Computed values

1. monoclinic Y2MgCo2 (No. 15): DFT-r2SCAN volume 20.6 Å³ per atom
2. tetragonal ordered Hf0.75Ti0.25Zn (No. 123): DFT-r2SCAN volume 17.0 Å³ per atom
3. hexagonal Y2Ru12Si7 (No. 174): DFT-r2SCAN volume 14.7 Å³ per atom
4. tetragonal Mg2RhAu (No. 123): DFT-r2SCAN volume 15.9 Å³ per atom
5. CaLaCuSe3 (Pnma): r2SCAN+rVV10 volume 23.7 Å³ per atom
6. rhombohedral Ca2Mg2Zn (No. 166): DFT-r2SCAN volume 26.9 Å³ per atom
7. LaMg4Zn2 (P42/mnm): DFT-r2SCAN volume 22.5 Å³ per atom
8. monoclinic Cs2NpBr4Cl2 (No. 12): r2SCAN+U volume 36.8 Å³ per atom
9. orthorhombic YRh5P2 (No. 71): DFT-r2SCAN volume 15.2 Å³ per atom
10. orthorhombic ScPd4Pt (No. 65): DFT-r2SCAN volume 15.5 Å³ per atom
11. tetragonal Ni12IrZn3 (No. 123): DFT-r2SCAN volume 11.2 Å³ per atom
12. monoclinic Tl2CeMgSe4 (No. 10): r2SCAN+rVV10 volume 27.6 Å³ per atom